Simulation summary

At the r²SCAN+rVV10//rev-vdW-DF2 level, Ir(CH2CHCH) adsorbed on Si-terminated IrSi(011) (axes b < a < c) (remark: the same calculation in rev-vdW-DF2 missed its lab check) shows an energy of formation from Ir(s), CH4(g) and H2(g) of 3.39 eV.